Simulation summary

crystal, space group, case, method, calculated E_gap [eV]
Au3Lu, #59, "(100) surface plane, 9.8 Å thick", HSE06, 0.0